PBE0-D3(BJ)/SMD//B3LYP-D4 gives the cleavage of the Si–N bond of the silicon nitride cluster model Si(OH)₃-NH₂ by H₃PO₄ in aqueous solution (6 further explicit waters, etchant at 1 mol/L, associative path) (remark: this method missed its lab check) a Gibbs energy change ΔG for forming the prereaction complex from the separated reactants at 25 °C of -13.0 kJ/mol, a relative Gibbs energy of the intermediate adduct (25 °C, separated reactants taken as zero) of -26.4 kJ/mol, a G_rel(TS2) at 25 °C (Si–N bond rupture, isolated reactants = 0) of 2.2 kJ/mol and a ΔG_PC relative to isolated reactants (T = 25 °C) of -67.3 kJ/mol. r2SCAN-D4/SMD//B3LYP-D4 gives the reaction of the OH⁻ anion with WO₂(OH)–OWO₂OH (model compound for WO₃) that cleaves the W–O linkage in water (6 further explicit waters, etchant at 1 mol/L, hydrolysis) (remark: this method missed its lab check; includes the metal's uptake of water; the metal may hold too few waters; forms with a further bridge, which can be much lower, were left out) a Gibbs energy change ΔG for forming the prereaction complex from the separated reactants at 25 °C of -130.7 kJ/mol. r2SCAN-D4/SMD//B3LYP-D4 gives the aqueous oxidation of the Ge-Si bond of GeH2(SiH3)-SiH3 (a cluster model of SiGe) by H2O2 (2 further explicit waters, etchant at 1 mol/L, multistep oxidation) (remark: this method missed its lab check) a Gibbs energy change ΔG for forming the prereaction complex from the separated reactants at 25 °C of 26.3 kJ/mol, a Gibbs energy of the uncleaved intermediate referenced to infinitely separated reactants at 25 °C of 105.0 kJ/mol, a Gibbs energy of the second transition state relative to the separated reactants (Ge-O forms, Ge-Si breaks, O-O breaks and H transfer, 25 °C) of 95.7 kJ/mol and a ΔG_PC relative to isolated reactants (T = 25 °C) of -389.4 kJ/mol. LC-ωPBE-D3(BJ)/SMD//B3LYP-D4 gives the aqueous cleavage of the Ti-N bond of Ti(OOH)(OH)2-NHTi(OH)3 (a cluster model of titanium nitride in peroxide) by F⁻ (3 further explicit waters, etchant at 1 mol/L, a path on which the metal first binds the new group) (remark: this method missed its lab check; includes the metal's uptake of water; the metal may hold too few waters; forms with a further bridge, which can be much lower, were left out) a Gibbs energy change ΔG for forming the prereaction complex from the separated reactants at 25 °C of 5.0 kJ/mol, a G_rel of the 1st TS (forming Ti–F bond, 25 °C, zero at separated reactants) of 32.0 kJ/mol, a relative Gibbs energy ΔG of the intermediate (bond uncleaved, incoming non-water group bound to the metal, 25 °C, separated reactants as zero) of -17.5 kJ/mol, a G_rel(TS2) at 25 °C (Ti–N bond rupture, isolated reactants = 0) of 5.0 kJ/mol and a ΔG_PC relative to isolated reactants (T = 25 °C) of -103.9 kJ/mol. DLPNO-CCSD(T)/CBS//B3LYP-D4 plus ωB97M-V/SMD solvation predicts that the aqueous cleavage of the Si-O bond of Si(OH)F2-OSiH3 (a cluster model of SiO2) by water (1 further explicit water, in pure water, associative path) (remark: this method missed its lab check) has a Gibbs energy change ΔG for forming the prereaction complex from the separated reactants at 25 °C of 12.5 kJ/mol, a G_rel of the 1st TS (forming Si–O bond, 25 °C, zero at separated reactants) of 34.4 kJ/mol, a relative free energy ΔG of the adduct IM1 at 25 °C (separated reactants taken as zero) of 34.7 kJ/mol, a ΔG of TS2 vs. separated reactants (H transfer, 25 °C) of 76.1 kJ/mol, a G_rel of intermediate 2 (adduct, 25 °C, reference: reactants at infinite separation) of 68.4 kJ/mol and a Gibbs free energy of the third intermediate (adduct) relative to the separated reactants at 25 °C of 50.3 kJ/mol. PBE0-D3(BJ)/SMD//B3LYP-D4 gives the aqueous cleavage of the Ti-N bond of Ti(OOH)(OH)2-NHTi(OH)3 (a cluster model of titanium nitride in peroxide) by H2O2 (keeping its O-O bond) (3 further explicit waters, etchant at 1 mol/L, a path on which the metal first binds the new group) (remark: this method missed its lab check; includes the metal's uptake of water; the metal may hold too few waters; forms with a further bridge, which can be much lower, were left out) a Gibbs energy change ΔG for forming the prereaction complex from the separated reactants at 25 °C of 9.3 kJ/mol, a G_rel of the 1st TS (forming Ti–O bond, 25 °C, zero at separated reactants) of 39.2 kJ/mol, a Gibbs free energy at 25 °C of intermediate Int1 (after the metal binds a new ligand other than water, before bond cleavage) referenced to the infinitely separated reactants of 5.7 kJ/mol, a ΔG(IM2) relative to isolated reactants (bond unbroken, new metal-bound group other than H₂O, T = 25 °C) of -17.8 kJ/mol, a ΔG(separated reactants → H-transfer TS3) at 25 °C of -8.0 kJ/mol and a ΔG(separated reactants → Int3, 25 °C) with the bond unbroken and a new metal-bound group other than H₂O of -44.1 kJ/mol. LC-ωPBE-D3(BJ)/SMD//B3LYP-D4 predicts that the aqueous cleavage of the Si-O bond of Si(CH3)(OH)2-OSiH3 (a cluster model of a low-k organosilicate) by OH⁻ (4 further explicit waters, etchant at 1 mol/L, associative path) (remark: this method missed its lab check) has a Gibbs energy change ΔG for forming the prereaction complex from the separated reactants at 25 °C of -12.3 kJ/mol, a G_rel of the 1st TS (forming Si–O bond, 25 °C, zero at separated reactants) of 55.9 kJ/mol, a relative Gibbs energy of the intermediate adduct (25 °C, separated reactants taken as zero) of 32.2 kJ/mol, a G_rel(TS2) at 25 °C (Si–O bond rupture, isolated reactants = 0) of 45.9 kJ/mol and a ΔG_PC relative to isolated reactants (T = 25 °C) of -8.0 kJ/mol. LC-ωPBE-D3(BJ)/SMD//B3LYP-D4 predicts that the Ti–N bond-breaking step in wet etching of surface-oxidized titanium nitride by aqueous H₂O₂ (Ti(OH)₃-NH₂ cluster, no O–O scission) (3 further explicit waters, etchant at 1 mol/L, a path on which the metal first binds the new group) (remark: this method missed its lab check; includes the metal's uptake of water; the metal may hold too few waters) has a Gibbs energy change ΔG for forming the prereaction complex from the separated reactants at 25 °C of -3.4 kJ/mol, a Gibbs free energy at 25 °C of intermediate Int1 (after the metal binds a new ligand other than water, before bond cleavage) referenced to the infinitely separated reactants of -1.7 kJ/mol, a Gibbs energy ΔG at 25 °C of transition state 2 (2 hydrogen transfers) referenced to infinitely separated reactants of 18.6 kJ/mol and a free energy of the Ti–N bond-breaking transition state TS4 relative to the isolated reactants at 25 °C of -3.1 kJ/mol. LC-ωPBE-D3(BJ)/SMD//B3LYP-D4 predicts that the aqueous cleavage of the Ti-O bond of TiF3-OSi(OH)3 (a cluster model of a silicate of Ti) by H3PO4 (3 further explicit waters, etchant at 1 mol/L, a path on which the metal first binds the new group) (remark: this method missed its lab check; includes the metal's uptake of water; the metal may hold too few waters; forms with a further bridge, which can be much lower, were left out) has a Gibbs energy change ΔG for forming the prereaction complex from the separated reactants at 25 °C of -28.8 kJ/mol, a G_rel of the 1st TS (forming Ti–O bond, 25 °C, zero at separated reactants) of -5.7 kJ/mol, a Gibbs free energy at 25 °C of intermediate Int1 (after the metal binds a new ligand other than water, before bond cleavage) referenced to the infinitely separated reactants of -44.2 kJ/mol, a ΔG of TS2 vs. separated reactants (H transfer, 25 °C) of -25.9 kJ/mol, a ΔG(IM2) relative to isolated reactants (bond unbroken, new metal-bound group other than H₂O, T = 25 °C) of -29.3 kJ/mol and a free energy of the third transition state (Ti-O bond breaking) with respect to the isolated reactants at 25 °C of 3.1 kJ/mol. ωB97M-V/C-PCM//B3LYP-D4 gives the Si–H bond-breaking reaction of the model silicon cluster SiH(SiH₃)₂-H with water in the aqueous phase (6 further explicit waters, in pure water, associative path) (remark: this method missed its lab check) a Gibbs energy change ΔG for forming the prereaction complex from the separated reactants at 25 °C of 32.3 kJ/mol, a relative Gibbs energy of the intermediate adduct (25 °C, separated reactants taken as zero) of 113.8 kJ/mol, a ΔG(TS2) vs. separated reactants (Si-H breaks, 2 H transfers, 25 °C) of 121.0 kJ/mol and a ΔG_PC relative to isolated reactants (T = 25 °C) of -24.8 kJ/mol. ωB97M-V/C-PCM//B3LYP-D4 gives the aqueous cleavage of the Si-O bond of Si(OH)2-O in the ring Si(OH)2O(SiH2O) (a cluster model of strained SiO2) by H3PO4 with H3O⁺ (3 further explicit waters, etchant at 1 mol/L, its parts already together, associative path) (remark: this method missed its lab check) a Gibbs energy change ΔG for forming the prereaction complex from the separated reactants at 25 °C of 28.0 kJ/mol, a G_rel of the 1st TS (forming Si–O bond, 25 °C, zero at separated reactants) of 34.5 kJ/mol, a relative Gibbs energy of the intermediate adduct (25 °C, separated reactants taken as zero) of 10.2 kJ/mol, a G(TS2) − G(separated reactants) for Si–O bond breaking with H transfer at 25 °C of 10.1 kJ/mol and a ΔG_PC relative to isolated reactants (T = 25 °C) of -66.2 kJ/mol. ωB97M-V/C-PCM//B3LYP-D4 predicts that the aqueous cleavage of the Si-Si bond of Si(SiH3)(OH)2-SiH3 (a cluster model of silicon) by HF (no further explicit waters, etchant at 1 mol/L, direct path with no adduct) (remark: this method missed its lab check) has a Gibbs energy change ΔG for forming the prereaction complex from the separated reactants at 25 °C of 4.5 kJ/mol, a transition-state Gibbs energy measured from the separated reactants, for formation of the Si-F bond, breaking of the Si-Si bond and transfer of H, 25 °C of 154.5 kJ/mol and a ΔG_PC relative to isolated reactants (T = 25 °C) of -136.0 kJ/mol. DLPNO-CCSD(T)/CBS//B3LYP-D4 plus ωB97M-V/SMD solvation predicts that the aqueous Si(OSiH₃)(OH)₂-OSiH₃ + F⁻ reaction (Si–O cleavage, SiO₂ cluster model) (2 further explicit waters, etchant at 1 mol/L, associative path) (remark: this method missed its lab check) has a Gibbs energy change ΔG for forming the prereaction complex from the separated reactants at 25 °C of 7.6 kJ/mol, a G_rel of the 1st TS (forming Si–F bond, 25 °C, zero at separated reactants) of 21.4 kJ/mol, a relative Gibbs energy of the intermediate adduct (25 °C, separated reactants taken as zero) of 11.3 kJ/mol, a G_rel(TS2) at 25 °C (Si–O bond rupture, isolated reactants = 0) of 54.0 kJ/mol and a ΔG_PC relative to isolated reactants (T = 25 °C) of 22.2 kJ/mol. ωB97M-V/SMD//B3LYP-D4 gives OH⁻-induced rupture of the Ge–Ge bond in the model germanium cluster Ge(OH)₃-GeH₃ in water with N(CH₃)₄⁺ present (3 further explicit waters, etchant at 1 mol/L, its parts already together, associative path) (remark: this method missed its lab check) a Gibbs energy change ΔG for forming the prereaction complex from the separated reactants at 25 °C of 6.5 kJ/mol, a G_rel of the 1st TS (forming Ge–O bond, 25 °C, zero at separated reactants) of 29.4 kJ/mol, a relative free energy ΔG of the adduct IM1 at 25 °C (separated reactants taken as zero) of 9.3 kJ/mol, a Gibbs free energy of TS2 (Ge–Ge bond cleavage) relative to the separated reactants at 25 °C of 52.0 kJ/mol, a Gibbs free energy of the second intermediate (bond cleaved, new group on the central atom) relative to the separated reactants at 25 °C of 48.0 kJ/mol and a ΔG(separated reactants → H-transfer TS3) at 25 °C of 69.2 kJ/mol. ωB97M-V/C-PCM//B3LYP-D4 gives the aqueous cleavage of the Si-H bond of Si-H at a corner of a ten-atom cage cut from silicon and capped with H, as on a (111) face (a cluster model of silicon) by water (helped by H3PO4) (3 further explicit waters, etchant at 1 mol/L, associative path) (remark: this method missed its lab check) a Gibbs energy change ΔG for forming the prereaction complex from the separated reactants at 25 °C of 36.3 kJ/mol, a relative Gibbs energy of the intermediate adduct (25 °C, separated reactants taken as zero) of 161.8 kJ/mol, a ΔG(TS2) vs. separated reactants (Si-H breaks, 2 H transfers, 25 °C) of 172.7 kJ/mol and a ΔG_PC relative to isolated reactants (T = 25 °C) of -14.9 kJ/mol. ωB97M-V/SMD//B3LYP-D4 gives the reaction of H₃PO₄ with the indium silicate model compound In(OH)₂(H₂O)-OSi(OH)₃ to break the In–O bond under aqueous conditions (3 further explicit waters, etchant at 1 mol/L, a path on which the metal first binds the new group) (remark: this method missed its lab check; includes the metal's uptake of water; the metal may hold too few waters; forms with a further bridge, which can be much lower, were left out) a Gibbs energy change ΔG for forming the prereaction complex from the separated reactants at 25 °C of -63.9 kJ/mol, a G_rel of the 1st TS (forming In–O bond, 25 °C, zero at separated reactants) of -48.9 kJ/mol, a Gibbs free energy at 25 °C of intermediate Int1 (after the metal binds a new ligand other than water, before bond cleavage) referenced to the infinitely separated reactants of -92.1 kJ/mol, a Gibbs energy ΔG at 25 °C of transition state 2 (2 hydrogen transfers) referenced to infinitely separated reactants of -61.9 kJ/mol, a ΔG(IM2) relative to isolated reactants (bond unbroken, new metal-bound group other than H₂O, T = 25 °C) of -76.6 kJ/mol and a free energy of the third transition state (In-O bond breaking) with respect to the isolated reactants at 25 °C of -46.9 kJ/mol. ωB97M-V/C-PCM//B3LYP-D4 gives water attack on the Si-P bond of the Si(OH)₃-PH₂ cluster (a model of phosphorus-doped silicon) in aqueous media, with cleavage of that bond (3 further explicit waters, in pure water, associative path) (remark: this method missed its lab check) a Gibbs energy change ΔG for forming the prereaction complex from the separated reactants at 25 °C of 12.3 kJ/mol, a G_rel of the 1st TS (forming Si–O bond, 25 °C, zero at separated reactants) of 54.7 kJ/mol, a relative free energy ΔG of the adduct IM1 at 25 °C (separated reactants taken as zero) of 53.0 kJ/mol, a G(TS2) − G(separated reactants) for Si–P bond breaking with H transfer at 25 °C of 93.7 kJ/mol, a Gibbs free energy of the second intermediate (bond cleaved, new group on the central atom) relative to the separated reactants at 25 °C of 66.1 kJ/mol and a ΔG(separated reactants → H-transfer TS3) at 25 °C of 76.7 kJ/mol. ωB97M-V/C-PCM//B3LYP-D4 gives Si-C bond oxidation of Si(OH)₂F-CH₂SiH₃ (cluster model for SiC or SiCO) by aqueous peroxyacetic acid (3 further explicit waters, etchant at 1 mol/L, multistep oxidation) (remark: this method missed its lab check) a Gibbs energy change ΔG for forming the prereaction complex from the separated reactants at 25 °C of 20.9 kJ/mol, a relative Gibbs energy of the intermediate adduct (25 °C, separated reactants taken as zero) of 73.1 kJ/mol and a ΔG_PC relative to isolated reactants (T = 25 °C) of -291.7 kJ/mol. r2SCAN-D4/SMD//B3LYP-D4 gives the aqueous cleavage of the Sn-O bond of Sn(OH)3-OIn(OH)2(H2O) (a cluster model of an oxide of In, Ga, Zn or Sn, such as IGZO or ITO) by acid hydrolysis with H3O⁺ (3 further explicit waters, etchant at 1 mol/L, hydrolysis) (remark: this method missed its lab check; includes the metal's uptake of water; the metal may hold too few waters; forms with a further bridge, which can be much lower, were left out) a Gibbs energy change ΔG for forming the prereaction complex from the separated reactants at 25 °C of -131.2 kJ/mol, a TS ΔG relative to infinitely separated reactants, Sn-O cleavage and H transfer, 25 °C of -81.0 kJ/mol and a ΔG_PC relative to isolated reactants (T = 25 °C) of -102.2 kJ/mol. r2SCAN-D4/SMD//B3LYP-D4 gives the aqueous cleavage of the Si-C bond of Si(OH)2F-CH2SiH3 (a cluster model of SiC or SiCO) by F⁻ with NH4⁺ (3 further explicit waters, etchant at 1 mol/L, its parts already together, associative path) (remark: this method missed its lab check) a Gibbs energy change ΔG for forming the prereaction complex from the separated reactants at 25 °C of 0.1 kJ/mol, a G_rel of the 1st TS (forming Si–F bond, 25 °C, zero at separated reactants) of 25.0 kJ/mol, a relative Gibbs energy of the intermediate adduct (25 °C, separated reactants taken as zero) of 13.4 kJ/mol, a Gibbs free energy of TS2 (Si–C bond cleavage with H transfer) relative to the separated reactants at 25 °C of 139.2 kJ/mol and a ΔG_PC relative to isolated reactants (T = 25 °C) of -80.8 kJ/mol. r2SCAN-D4/SMD//B3LYP-D4 predicts that the aqueous cleavage of the In-O bond of In(OH)2(H2O)-OIn(OH)2(H2O) (a cluster model of In2O3) by H2O2 (keeping its O-O bond) (3 further explicit waters, etchant at 1 mol/L, a path on which the metal first binds the new group) (remark: this method missed its lab check; includes the metal's uptake of water; the metal may hold too few waters; forms with a further bridge, which can be much lower, were left out) has a Gibbs energy change ΔG for forming the prereaction complex from the separated reactants at 25 °C of -60.6 kJ/mol, a free energy of TS1 (In–O formation with H transfer) relative to the isolated reactants at 25 °C of -46.8 kJ/mol, a relative Gibbs energy ΔG of the intermediate (bond uncleaved, incoming non-water group bound to the metal, 25 °C, separated reactants as zero) of -69.8 kJ/mol, a G_rel(TS2) at 25 °C (In–O bond rupture, isolated reactants = 0) of -32.8 kJ/mol and a ΔG_PC relative to isolated reactants (T = 25 °C) of -43.5 kJ/mol. LC-ωPBE-D3(BJ)/SMD//B3LYP-D4 gives aqueous-phase B–N bond cleavage of B(NH₂)(OH)–NHB(NH₂)₂ by molecular H₃PO₄ (cluster model of boron nitride) (3 further explicit waters, etchant at 1 mol/L, associative path) (remark: this method missed its lab check) a Gibbs energy change ΔG for forming the prereaction complex from the separated reactants at 25 °C of -0.4 kJ/mol, a free energy of TS1 (B–O formation with H transfer) relative to the isolated reactants at 25 °C of 24.2 kJ/mol, a relative free energy ΔG of the adduct IM1 at 25 °C (separated reactants taken as zero) of -31.8 kJ/mol, a Gibbs energy ΔG at 25 °C of transition state 2 (2 hydrogen transfers) referenced to infinitely separated reactants of -12.4 kJ/mol, a G_rel of intermediate 2 (adduct, 25 °C, reference: reactants at infinite separation) of -47.7 kJ/mol and a free energy of the third transition state (B-N bond breaking) with respect to the isolated reactants at 25 °C of 6.7 kJ/mol. ωB97M-V/C-PCM//B3LYP-D4 gives the aqueous cleavage of the In-O bond of InF2(H2O)-OIn(OH)2(H2O) (a cluster model of In2O3) by HF (3 further explicit waters, etchant at 1 mol/L, a path on which the metal first binds the new group) (remark: this method missed its lab check; includes the metal's uptake of water; the metal may hold too few waters; forms with a further bridge, which can be much lower, were left out) a Gibbs energy change ΔG for forming the prereaction complex from the separated reactants at 25 °C of -105.6 kJ/mol, a G_rel of the 1st TS (forming In–F bond, 25 °C, zero at separated reactants) of -77.0 kJ/mol and a ΔG_PC relative to isolated reactants (T = 25 °C) of -97.6 kJ/mol. ωB97M-V/SMD//B3LYP-D4 gives aqueous-phase Si–O bond scission by HF + H₃O⁺ in the SiO₂ model cluster Si(OH)₃-OSi(OH)₂F (3 further explicit waters, etchant at 1 mol/L, its parts already together, associative path) (remark: this method missed its lab check) a Gibbs energy change ΔG for forming the prereaction complex from the separated reactants at 25 °C of 28.2 kJ/mol, a free energy of TS1 with respect to the isolated reactants at 25 °C (Si–F formation with 2 H transfers) of 59.9 kJ/mol, a relative free energy ΔG of the adduct IM1 at 25 °C (separated reactants taken as zero) of 25.1 kJ/mol, a G_rel of intermediate 2 (adduct, 25 °C, reference: reactants at infinite separation) of 45.2 kJ/mol and a ΔG_PC relative to isolated reactants (T = 25 °C) of 16.8 kJ/mol. LC-ωPBE-D3(BJ)/SMD//B3LYP-D4 gives Si-O acid hydrolysis of Si(OH)₃-OH by H₃O⁺(aq) (no further explicit waters, etchant at 1 mol/L, associative path) (remark: this method missed its lab check; with so few waters the separated reactants lie too high, so the etchant seems too reactive) a Gibbs energy change ΔG for forming the prereaction complex from the separated reactants at 25 °C of -3.4 kJ/mol, a G_rel of the 1st TS (forming Si–O bond, 25 °C, zero at separated reactants) of 46.3 kJ/mol, a relative Gibbs energy of the intermediate adduct (25 °C, separated reactants taken as zero) of 25.2 kJ/mol, a G_rel(TS2) at 25 °C (Si–O bond rupture, isolated reactants = 0) of 46.0 kJ/mol and a ΔG_PC relative to isolated reactants (T = 25 °C) of -2.9 kJ/mol. ωB97M-V/C-PCM//B3LYP-D4 gives the reaction of the HF₂⁻ anion with SnF₃–OSn(OH)₃ (model compound for SnO₂) that cleaves the Sn–O linkage in water (3 further explicit waters, etchant at 1 mol/L, a path on which the metal first binds the new group) (remark: this method missed its lab check; includes the metal's uptake of water; the metal may hold too few waters; forms with a further bridge, which can be much lower, were left out) a Gibbs energy change ΔG for forming the prereaction complex from the separated reactants at 25 °C of -189.7 kJ/mol, a free energy of TS1 (Sn–F formation with H transfer) relative to the isolated reactants at 25 °C of -142.0 kJ/mol, a Gibbs free energy at 25 °C of intermediate Int1 (after the metal binds a new ligand other than water, before bond cleavage) referenced to the infinitely separated reactants of -228.1 kJ/mol, a Gibbs energy of the second transition state relative to the separated reactants (Sn-F forms, Sn-O breaks and H transfer, 25 °C) of -156.1 kJ/mol, a ΔG(IM2) relative to isolated reactants (bond unbroken, new metal-bound group other than H₂O, T = 25 °C) of -247.4 kJ/mol and a free energy of the third transition state (Sn-O bond breaking) with respect to the isolated reactants at 25 °C of -167.2 kJ/mol. r2SCAN-D4/SMD//B3LYP-D4 predicts that the aqueous reaction of water with the ScN model cluster ScCl₂(H₂O)-NHSc(OH)₂(H₂O) that breaks the Sc–N bond (3 further explicit waters, in pure water, hydrolysis) (remark: this method missed its lab check; includes the metal's uptake of water; the metal may hold too few waters; forms with a further bridge, which can be much lower, were left out) has a Gibbs energy change ΔG for forming the prereaction complex from the separated reactants at 25 °C of -98.2 kJ/mol, a TS ΔG relative to infinitely separated reactants, Sc-N cleavage and H transfer, 25 °C of -45.4 kJ/mol and a ΔG_PC relative to isolated reactants (T = 25 °C) of -154.2 kJ/mol. ωB97M-V/C-PCM//B3LYP-D4 predicts that the aqueous-phase Si–N bond cleavage of Si(OSiH₃)₂(NH₂)–NHSiH₃ (silicon oxynitride cluster) by HF alongside H₃PO₄ (3 further explicit waters, etchant at 1 mol/L, its parts already together, associative path) (remark: this method missed its lab check) has a Gibbs energy change ΔG for forming the prereaction complex from the separated reactants at 25 °C of 9.4 kJ/mol, a G_rel of the 1st TS (forming Si–O bond, 25 °C, zero at separated reactants) of 20.5 kJ/mol, a relative free energy ΔG of the adduct IM1 at 25 °C (separated reactants taken as zero) of -11.8 kJ/mol, a Gibbs energy ΔG at 25 °C of transition state 2 (2 hydrogen transfers) referenced to infinitely separated reactants of 16.3 kJ/mol, a G_rel of intermediate 2 (adduct, 25 °C, reference: reactants at infinite separation) of -19.5 kJ/mol and a third transition-state free energy at 25 °C for silicon–fluorine bond formation with hydrogen transfer, referenced to infinitely separated reactants of 22.0 kJ/mol. PBE0-D3(BJ)/SMD//B3LYP-D4 predicts that the cleavage of the Si–N bond of the silicon nitride cluster model SiF₃-N(SiH₃)₂ by HF in aqueous solution (1 further explicit water, etchant at 1 mol/L, associative path) (remark: this method missed its lab check) has a Gibbs energy change ΔG for forming the prereaction complex from the separated reactants at 25 °C of 29.8 kJ/mol, a free energy of TS1 (Si–F formation with H transfer) relative to the isolated reactants at 25 °C of 40.9 kJ/mol, a relative free energy ΔG of the adduct IM1 at 25 °C (separated reactants taken as zero) of 35.9 kJ/mol, a ΔG of TS2 vs. separated reactants (H transfer, 25 °C) of 66.8 kJ/mol, a G_rel of intermediate 2 (adduct, 25 °C, reference: reactants at infinite separation) of 1.4 kJ/mol and a G(TS3, Si-O forming) − G(separated reactants) at 25 °C of 18.3 kJ/mol. LC-ωPBE-D3(BJ)/SMD//B3LYP-D4 predicts that the aqueous cleavage of the Ge-Ge bond of GeH(GeH3)(OH)-GeH3 (a cluster model of germanium) by acid hydrolysis with H3O⁺ (3 further explicit waters, etchant at 1 mol/L, direct path with no adduct) (remark: this method missed its lab check; probably too high, as the hydronium must stay beside the bond) has a Gibbs energy change ΔG for forming the prereaction complex from the separated reactants at 25 °C of 18.7 kJ/mol, a transition-state Gibbs energy measured from the separated reactants, for formation of the Ge-O bond, breaking of the Ge-Ge bond and transfer of H, 25 °C of 184.0 kJ/mol and a ΔG_PC relative to isolated reactants (T = 25 °C) of 23.4 kJ/mol. ωB97M-V/SMD//B3LYP-D4 gives the aqueous cleavage of the Si-Ge bond of SiH2(OH)-GeH3 (a cluster model of SiGe) by HF2⁻ with NH4⁺ (3 further explicit waters, etchant at 1 mol/L, its parts already together, associative path) (remark: this method missed its lab check) a Gibbs energy change ΔG for forming the prereaction complex from the separated reactants at 25 °C of 21.7 kJ/mol, a free energy of TS1 with respect to the isolated reactants at 25 °C (Si–F formation with 2 H transfers) of 57.3 kJ/mol, a relative free energy ΔG of the adduct IM1 at 25 °C (separated reactants taken as zero) of 38.3 kJ/mol, a G_rel(TS2) at 25 °C (Si–Ge bond rupture, isolated reactants = 0) of 47.6 kJ/mol, a Gibbs free energy of the second intermediate (bond cleaved, new group on the central atom) relative to the separated reactants at 25 °C of 36.7 kJ/mol and a ΔG(TS3, 3 H transfers) vs. separated reactants at 25 °C of 42.7 kJ/mol. LC-ωPBE-D3(BJ)/SMD//B3LYP-D4 gives the reaction of the HF₂⁻ anion with In(OH)₂(H₂O)–NHIn(OH)₂(H₂O) (model compound for InN) that cleaves the In–N linkage in water (3 further explicit waters, etchant at 1 mol/L, a path on which the metal first binds the new group) (remark: this method missed its lab check; includes the metal's uptake of water; the metal may hold too few waters; forms with a further bridge, which can be much lower, were left out) a Gibbs energy change ΔG for forming the prereaction complex from the separated reactants at 25 °C of -39.1 kJ/mol, a ΔG of TS2 vs. separated reactants (In–F formation, 25 °C) of -28.1 kJ/mol and a free energy of the third transition state (In-N bond breaking) with respect to the isolated reactants at 25 °C of 5.4 kJ/mol.